DFT results

r2SCAN+rVV10 run on H₂O on Ir(111) precovered with 0.25 ML O in fcc sites, (2×2) cell, molecularly adsorbed at 0.98 per nm² finished: shortest adsorbate–surface O–Ir distance = 2.23 angstrom, maximum change in O–H bond length upon adsorption = 0.010 angstrom